{"formula": "gaseous IrCp2", "case": "name: bis(cyclopentadienyl)iridium", "xc": "G0W0@ωB97X-D3(BJ)//ωB97X-D3(BJ)", "remark": "not checked against measurements", "ionisation energy of occupied level 1, counted from the highest, degenerate levels grouped [eV]": 4.3, "ionisation energy of occupied level 2, counted from the highest, degenerate levels grouped [eV]": 7.3, "ionisation energy of occupied level 3, counted from the highest, degenerate levels grouped [eV]": 7.7, "ionisation energy of occupied level 4, counted from the highest, degenerate levels grouped [eV]": 8.0, "ionisation energy of occupied level 5, counted from the highest, degenerate levels grouped [eV]": 8.2, "ionisation energy of occupied level 6, counted from the highest, degenerate levels grouped [eV]": 8.6}
{"formula": "clean Rh(111)", "case": "Ta atom (in Cl4Ta; bonded to 4 Cl, and to 3 Rh of the surface) of the adsorbed product of the step TaCl5 → TaCl4* + Cl*, coverage 1.01 per nm²", "xc": "PBEsol ΔSCF on r²SCAN+rVV10 geometries", "remark": "not checked against measurements; the product may have lower forms; less sure for a transition metal in a compound", "E_B(Ta 4f7/2) + Φ(adsorbate-free surface) − E_B(Ta 4f7/2 of Ta bonded to 5 Cl in gas-phase TaCl₅) [eV]": -3.90}
{"formula": "polar orthorhombic ZrO₂ (Pca2₁) with C on 1.56% of anion sites, charge-compensated by vacancies on 1.56% of O sites", "case": "stress-free, Zr32CO62 cell, uniform polarization reversal with the polar and spacer layers swapping roles", "xc": "r²SCAN", "remark": "not checked against measurements", "polarisation switching barrier [meV per formula unit]": 30.0, "energy of the switched state referenced to the as-built state, dopants staying on the same sites [meV per formula unit]": 14.8, "ferroelectric polarization P_s along c, half of the total reversal 2P_s [μC/cm2]": 46.1}
{"formula": "substitutional Cl–V_Ir pair diffusion along the Σ3 (111)[1-10] symmetric tilt grain boundary in CsCl-type IrAl", "xc": "RPBE", "remark": "not checked against measurements; a lower path may exist", "energy barrier to migration along [1-10] [eV]": 2.98, "energy barrier to migration along [11-2] [eV]": 2.98, "excess migration barrier over bulk for the easiest direction [eV]": -1.43, "migration barrier in the easiest direction minus the bulk's, plus the segregation energy [eV]": -4.03}
{"formula": "cubic wolfram", "sg": "Im-3m, #229", "case": "hafnium diffusion by exchange with a vacancy, on W's site, paired with a vacancy of W", "xc": "RPBE on r²SCAN geometries", "remark": "not checked against measurements", "migration barrier in all three dimensions [eV]": 1.70, "E_saddle,max (solute hops) − E_min (solute–vacancy pair) [eV]": 1.04, "solute–vacancy binding energy (positive = attractive) [eV]": 0.11}
{"formula": "a-SiO₂ (4.1 OH/nm²)", "case": "band of the Si-O stretch of OH bonded to Si (mixed with the motion of the slab's own bonds; the lower in wavenumber of 2 such; 3 modes per cell), 1.5 nm² cell", "xc": "r²SCAN+rVV10", "remark": "not checked against measurements; one small patch, and a learned potential made the glass", "IR intensity per cell with the field normal to the surface [km/mol]": 50}
{"formula": "clean Ti(0001)", "case": "Cl atom (in Cl4Mo; bonded to Mo, and to 2 Ti of the surface) of the adsorbed product of the step MoCl5 → MoCl4* + Cl*, coverage 0.84 per nm²", "xc": "PBEsol ΔSCF on r²SCAN+rVV10 geometries", "remark": "not checked against measurements; the product may have lower forms", "ΔBE(Cl 2p3/2) vs. Cl bonded to H in HCl(g) (adsorbate-free surface work function Φ added) [eV]": -3.13}
{"formula": "oxygen vacancy (V_O) in the vicinity of the Al₂SiO₅/GaN(0001) interface", "case": "0.8 Å into the amorphous Al2SiO5 from interface 1, the Ga face, (0001), of GaN against Al2SiO5, at a site bonded to 2 Al + 1 Ga", "xc": "r²SCAN", "remark": "one site in one model; shallow levels aren't counted; a lower structure may be missing", "charge state with minimum formation energy at the GaN VBM [e]": 2, "stable charge state at the CBM of GaN [e]": 0.00}
{"formula": "hexagonal La2O3", "sg": "P-3m1", "case": "Zr on La's site next to interstitial H, charge 0, on the O site with 4 La at 2.37 to 2.45 Å, atom: Zr with 6 O at 2.10 to 2.20 Å, part of the defect", "xc": "r²SCAN", "Zr Bader charge q (ground state) [e]": 2.60}
{"formula": "the reaction Ir(C2H4)2(Cp)* → Ir(C2H4)2* + (Cp)* on Ir(111) precovered with 1.2 (Cp) per nm²", "case": "1.61 nm² cell", "xc": "harmonic transition-state theory on RPBE//rev-vdW-DF2", "remark": "any barrier to entering the layer is left out; DFT didn't follow the whole path; may be too fast, as any rise to the separated fragments isn't counted", "log10 of the reactive sticking probability at 300 °C, assuming no blocking by the layer": -23.1}
{"formula": "an extra N atom in amorphous TiSi", "case": "in one cell, at the most stable site, with nearby atoms Si 1.86, Ti 2.00, Ti 2.09, Ti 2.14, Ti 2.17, Ti 2.45 Å away, without zero-point energy", "xc": "RPBE on rescaled r²SCAN geometries", "remark": "not checked against measurements; a learned potential made the glass", "lowest site solution energy per atom referenced to gaseous N₂ [eV]": -1.42}
{"formula": "HfO₂ in the polar orthorhombic Pca2_1 structure with Sr replacing 3.12% of the cations and O vacancies on 1.56% (compensating) and 1.56% (uncompensated) of the O sites", "case": "stress-free, one quasi-random Hf31SrO62 cell, uniform polarization reversal through the tetragonal structure", "xc": "r²SCAN+rVV10", "remark": "this method missed its lab check; the tetragonal structure is distorted; real films switch at far lower fields", "forward intrinsic coercive field (maximum-slope estimate from the switching path) [MV/cm]": 17.3, "ideal coercive field from the steepest point of the switching energy profile, backward [MV/cm]": 12.9}
{"formula": "Al7BN8", "sg": "Cm", "case": "Li on B's site, an ordered alloy", "xc": "HSE", "closest lithium–nitrogen distance, charge state -2 [Å]": 2.04, "Li displacement from the ideal lattice site, charge state -2 [Å]": 0.07}
{"formula": "Ti in place of one Al atom 5.7 Å below the Al-terminated NiAl(100) surface", "xc": "r²SCAN+rVV10 on rescaled rev-vdW-DF2 geometries", "remark": "the same calculation in rev-vdW-DF2 missed its lab check on pure metals; the clean slab may be magnetic", "substitutional energy of Ti at the Al site (μ_Ti and μ_Al from the pure solids) [eV]": 0.60}
{"formula": "diffusion of the interstitial N along the (011) twin boundary in C54 TiSi2", "case": "with a the shortest axis and c the longest", "xc": "GGA-PBEsol", "remark": "not checked against measurements", "energy barrier to migration along [100] [eV]": 0.89, "energy barrier to migration along [01-1] [eV]": 0.81, "excess migration barrier over bulk for the easiest direction [eV]": 0.00, "migration barrier in the easiest direction minus the bulk's, plus the segregation energy [eV]": -0.31}
{"formula": "Pt on Ir's site in amorphous Ir45Ta55", "case": "mean over sites", "xc": "PBEsol on r²SCAN geometries", "remark": "the same calculation in r2SCAN missed its lab check; a learned potential made the glass; only 2 sites gave a value; sites were chosen for an easy hop of the host's atom", "vacancy-hop activation energy relative to Ir self-diffusion (migration barrier difference minus binding energy) [eV]": -0.15}
{"formula": "Al,H-codoped monoclinic ZrO₂ (P21/c) with Al on 3.12% of cation sites and H on 1.56% of anion sites", "case": "stress-free, one quasi-random Zr31AlO63H cell", "xc": "r²SCAN", "average clamped static dielectric constant": 19.5, "smallest principal value of ε_r^S (static)": 16.2, "middle principal static relative permittivity at fixed strain": 20.4, "maximum principal value of the clamped static dielectric tensor (constant strain)": 21.8}
{"formula": "clean Co(0001)", "case": "C atom (bonded to 2 N, and to Co of the surface) of intact adsorbed 1,3-dimethylimidazol-2-ylidene, coverage 1.19 per nm²", "xc": "r²SCAN ΔSCF on r²SCAN+rVV10 geometries", "remark": "its lab check passed, but had no case like this", "C 1s core-level binding energy relative to E_F (calibrated against one experimental peak) [eV]": 285.56}
{"formula": "hydroxylated m-HfO₂(-111) slab carrying 2.3 terminal OH and 2.3 bridging OH groups per square nanometre", "case": "reaction O-H* + AlMeCl2 → O-AlCl2* + CH4 (first ligand exchange), 1.31 nm² cell", "xc": "r²SCAN+rVV10", "d_Al–O (newly formed bond, final state) [Å]": 1.79}
{"formula": "HfNF₂* + H* → HfNF* + HF* on HfN(100) (Hf/N termination)", "xc": "harmonic transition-state theory on optB88-vdW//rev-vdW-DF2", "remark": "the same calculation in rev-vdW-DF2 missed its lab check on barriers; freeing the products takes more than this barrier; the path's real top is probably higher; a lower minimum lies just before the saddle; only an estimate, as no saddle converged; a reactant or product has no intact minimum", "log10 of the forward rate coefficient in s⁻¹ per surface site at 200 °C, for unit coverages of the reactants": -16.0, "log10 of the forward rate coefficient in s⁻¹ per surface site at 300 °C, for unit coverages of the reactants": -10.8, "log10 of the forward rate coefficient in s⁻¹ per surface site at 400 °C, for unit coverages of the reactants": -7.1}
{"formula": "aluminium nitride", "case": "hydrogen at an interstitial site adjacent to substitutional carbon on the nitrogen site, charge +1, Cs symmetry, atom: the defect's H, with 1 C as neighbours", "xc": "r²SCAN", "highest local vibrational mode (LVM) frequency with only this atom allowed to move [cm⁻¹]": 2860, "second-highest vibrational wavenumber from the single-atom partial Hessian (all other atoms frozen) [cm⁻¹]": 846, "Einstein wavenumber along the softest principal axis (all other atoms fixed) [cm⁻¹]": 508}
{"formula": "outward diffusion of P at the Si-terminated tetragonal MoSi2(112) surface", "case": "1.2 P atoms/nm², from its most stable site up to 2.15 Å deep to that on the surface", "xc": "rev-vdW-DF2 + harmonic transition-state theory", "remark": "not checked against measurements; a host atom moved far off its site; metastable, as a structure with a displaced host atom lies over 1 eV lower; the saddle leads to a state with a displaced host atom", "log₁₀(k/s⁻¹) at 200 °C": 12.3, "log₁₀(k/s⁻¹) at 300 °C": 12.5, "log₁₀(k/s⁻¹) at 400 °C": 12.6}
{"formula": "ordered Hf₀.₅Zr₀.₅O₂", "sg": "Pc, #7", "case": "substitutional yttrium on the hafnium site adjacent to substitutional scandium on the hafnium site, polar orthorhombic phase, Hf and Zr in alternate (001) planes, charge -1, spin 1/2, about C1 symmetry, nucleus: Y with 7 O at 2.16 to 2.43 Å, part of the defect, 2.43 Å from the atom with the most spin", "xc": "PBEsol on HSE06 geometries", "remark": "this charge is never the stable one; the isotropic part lacks core polarization", "⁸⁹Y Fermi contact coupling a_iso [MHz]": -1.79, "Y-89 axial HFCC b (A∥ = a_iso + 2b) [MHz]": -1.84}
{"formula": "Ta(cyclo[CCHCHCHCH])(CO)4 adsorbed on N-terminated ε-TaN(10-11)", "xc": "r²SCAN+rVV10//rev-vdW-DF2", "remark": "the same calculation in rev-vdW-DF2 missed its lab check; an adsorbate's ring lies on the surface, and has nearly left its metal; some starts fell apart, so it may be short-lived", "formation energy relative to Ta(s), CH₄(g), H₂O(g) and H₂(g) [eV]": 10.00}
{"formula": "monoclinic ZrO2", "sg": "P21/c", "case": "Nb on Zr's site next to Sc on Zr's site, charge -1, spin 1/2, about C1 symmetry, nucleus: O with 1 Nb at 2.13 Å and 3 Zr at 2.16 to 2.28 Å, 2.13 Å from the atom with the most spin", "xc": "DD-PBE0 on HSE06 geometries", "remark": "the sign means little, as η is near 1", "¹⁷O quadrupolar coupling constant C_Q [MHz]": 1.14}
{"formula": "gallium zinc oxide (amorphous, 5 Ga per 1 Zn)", "case": "12 Zn atoms, defect-free, quenched sample 5", "xc": "HSE06 on r²SCAN geometries", "remark": "such values missed their lab check; a learned potential made the glass", "mean absolute ⁶⁷Zn quadrupolar coupling constant C_Q over all sites [MHz]": 18.4, "average absolute ⁶⁷Zn NQCC (C_Q) across the 10 sites bonded to 4 O atoms [MHz]": 18.7}
{"formula": "Si(001)/SiO₂/Hf₀.₅Zr₀.₅O₂ stack", "case": "Si atom (bonded to 3 Si at 2.39 to 2.44 Å; 0.0 Å from the defect's centre; 0.2 Å into the Si from the Si/SiO2 interface at the channel's upper face) at a Si dangling bond (backed by three Si) (charge -1; 0.2 Å into the Si from the Si/SiO2 interface at the channel's upper face) in a stack", "xc": "PBEsol ΔSCF on HSE06 geometries", "remark": "atoms' shifts narrowly missed their lab check; one small model of the interface; the frozen core made Si's shifts 12% too large in test molecules", "ΔE_B(Si 2p) relative to the same atom in the defect-free system [eV]": -1.24, "Si 2p chemical shift due to initial-state effects, relative to the same atom in the defect-free system [eV]": -0.99, "core-hole screening contribution to the Si 2p shift with respect to the same atom in the absence of the defect [eV]": -0.25}
{"formula": "TiF₄ adsorbed on an aluminum-terminated Al₃Ti(110) slab precovered with 17.1 hydrogen atoms per nm²", "case": "1.4 nm² cell", "xc": "optB88-vdW//rev-vdW-DF2", "remark": "the same calculation in rev-vdW-DF2 missed its lab check on clean surfaces; the search may have missed a lower arrangement of the layer", "ΔE_ads (negative for stable adsorption) [eV]": -1.16}
{"formula": "two-HF pathway for Si–N cleavage of the silicon nitride model cluster Si(NH₂)F₂-NHSiH₃ in water", "case": "3 further explicit waters, etchant at 1 mol/L, its parts already together, associative path", "xc": "LC-ωPBE-D3(BJ)/SMD//B3LYP-D4", "remark": "this method missed its lab check", "G_rel of the reactant complex (RC) at 25 °C, with the infinitely separated reactants set to zero [kJ/mol]": 32.2, "G_rel of the 1st TS (forming Si–F bond, 25 °C, zero at separated reactants) [kJ/mol]": 36.0, "G(first intermediate, adduct) − G(separated reactants) at 25 °C [kJ/mol]": -36.4, "Gibbs free energy of TS2 (Si–F bond formation with H transfer) relative to the separated reactants at 25 °C [kJ/mol]": -16.3, "Gibbs free energy of the second intermediate (adduct) relative to the separated reactants at 25 °C [kJ/mol]": -39.5, "free energy of adduct intermediate IM3 with respect to the isolated reactants at 25 °C [kJ/mol]": -113.1}
{"formula": "cubic ordered Ga₀.₂₅Al₀.₇₅P", "sg": "P-43m, #215", "case": "substitutional chromium on the gallium site, an ordered alloy, with the pure elements as reservoirs", "xc": "r²SCAN with HSE06 band edges", "remark": "not checked against measurements", "formation energy (E_F = E_g/2) [eV]": 1.54, "equilibrium charge state for a mid-gap Fermi level [e]": 0.00}
{"formula": "amorphous In-Zn oxide (In:Zn = 2:1)", "case": "In atom (bonded to 5 O; 2.57 Å from the defect) at interstitial H (charge +1; as a hydroxyl; nearest metals Zn at 2.4 Å, In at 2.6 Å, In at 2.8 Å, In at 2.9 Å and In at 3.0 Å)", "xc": "r²SCAN", "remark": "not checked against measurements; a learned potential made the glass; the structure isn't a minimum in HSE06; without the cell's charged background, about 0.2 eV higher per unit of positive charge; with the core hole its sign may differ", "In 1s XPS binding energy shift (initial-state approximation) referenced to the mean of all In sites in the defect-free film [eV]": 0.22, "In 1s binding energy shift in the initial-state approximation, relative to the same atom without the defect [eV]": 0.30}
{"formula": "the gas-phase dissociation Cu(acac)(NMe3) → Cu(acac) + NMe3", "case": "acac: acetylacetonato", "xc": "B2GP-PLYP-D3(BJ)//ωB97X-D3(BJ)", "remark": "not checked against measurements", "energy required to break the bond at T = 0 K [eV]": 1.39}